Computed values

## β-Si3N4(0001) with 6.0 NH2 and 6.0 NH per nm², Mo atom (in a molecule with no bond to the surface; bonded to 4 N) of intact adsorbed Mo(NtBu)2(NMe2)2, coverage 0.67 per nm²
HSE06 ΔSCF on r2SCAN+rVV10 geometries results
remark: not checked against measurements; less sure for a transition metal in a compound
core-level Mo 3d5/2 binding-energy shift (relative to Mo bonded to 4 N in gaseous Mo(NtBu)2(NMe2)2): -0.50 eV

## fluorinated (001)-oriented m-HfO₂ slab with 7.6 bridge-bonded F atoms per nm², Mo atom (bonded to 6 F, and to O of the surface) of intact adsorbed MoF6, at a coverage of 0.95/nm²
PBEsol ΔSCF on r2SCAN+rVV10 geometries results
remark: not checked against measurements; one of several forms of this termination; the surface is metastable, as it has a lower form; partly dissociated, with a bond stretched by over 18%; at best metastable, as a reacted form is lower; less sure, as electrons probably drifted into a level that the hole pulls down; less sure for a transition metal in a compound
ΔBE(Mo 3d5/2) vs. gas-phase MoF₆ (reference Mo bonded to 6 F): -2.48 eV

## pristine titanium (0001) substrate, Mo atom (in C4MoO4; bonded to 4 C, and to 2 Ti of the surface) of reacted Mo(CO)6 (split into C4MoO4 (on Ti), C (on Ti), O (on Ti) and CO (on Ti)), at a coverage of 0.84/nm²
PBEsol ΔSCF on r2SCAN+rVV10 geometries results
remark: not checked against measurements; other products may be lower; less sure for a transition metal in a compound
Mo 3d5/2 core-level shift vs. Mo bonded to 6 C in gaseous molybdenum hexacarbonyl (adsorbate-free surface work function added): -2.51 eV

## clean β-Ga₂O₃(010) slab, Mo atom (bonded to 6 C, and to Ga of the surface) of intact adsorbed Mo(CO)6, at a coverage of 0.73/nm²
r2SCAN ΔSCF on r2SCAN+rVV10 geometries results
remark: not checked against measurements; the surface is metastable, as it has a lower form; less sure for a transition metal in a compound
core-level Mo 3d5/2 binding-energy shift relative to Mo bonded to 6 C in gaseous hexacarbonylmolybdenum: 0.09 eV
initial-state part of the Mo 3d5/2 shift (relative to Mo bonded to 6 C in gaseous hexacarbonylmolybdenum): 1.21 eV
final-state (screening) part of the Mo 3d5/2 shift (relative to Mo bonded to 6 C in gaseous hexacarbonylmolybdenum): -1.12 eV

## pristine molybdenum (110) substrate, Mo atom (bonded to 6 C, and to 4 Mo of the surface) of intact adsorbed Mo(C6H6)2, at a coverage of 0.89/nm²
PBEsol ΔSCF on r2SCAN+rVV10 geometries results
remark: not checked against measurements; partly dissociated, with a bond stretched by over 18%; less sure for a transition metal in a compound
work-function-corrected Mo 3d5/2 binding energy shift vs. Mo with 12 bonded C neighbours in Mo(C₆H₆)₂ vapour (Φ of the adsorbate-free surface added): -0.30 eV

## W(110)-(2×1) with 0.5 ML of O in threefold hollow sites, Mo atom (in F5Mo; bonded to 5 F, and to O of the surface) of reacted MoF6 (split into F5Mo (on O and W) and F (on W)), at a coverage of 0.88/nm²
PBEsol ΔSCF on r2SCAN+rVV10 geometries results
remark: not checked against measurements; other products may be lower; less sure for a transition metal in a compound
work-function-corrected Mo 3d5/2 binding energy shift vs. Mo with 6 bonded F neighbours in MoF₆ vapour (Φ of the adsorbate-free surface added): -7.45 eV